DFT results

## pair of neutral Sb and Xe atoms in vacuum, lowest-energy electronic solution found, head-on encounter, energy as ECM
scalar-relativistic Hartree-Fock results
remark: not checked against measurements
minimum approach distance at an energy of 1000 eV: 0.751 Å
minimum approach distance at an energy of 3000 eV: 0.537 Å

## pair of neutral Cr and Ni atoms in vacuum, lowest-energy electronic solution found, head-on encounter, energy as ECM
scalar-relativistic ωB97M-V results
remark: not checked against measurements
minimum approach distance at an energy of 1000 eV: 0.516 Å
minimum approach distance at an energy of 3000 eV: 0.3596 Å